First-principles data

diamond-cubic Ge in Fd-3m, indium–vacancy pair, at the measured lattice, charge -2, spin 1/2, about C2h symmetry, nucleus: Ge with 3 Ge at 2.46 to 2.49 Å and 1 In at 2.83 Å, 3.74 Å from the atom with the most spin, mean of 2 alike by PBEsol on HSE06 geometries (remark: probably depends on the cell's size; sensitive to the k-mesh; rough, as it's sensitive to the k-mesh; the isotropic part lacks core polarization) => ⁷³Ge Fermi contact hyperfine interaction 2.84 MHz, ⁷³Ge axial hyperfine parameter b (defined by A∥ = a + 2b) 0.08 MHz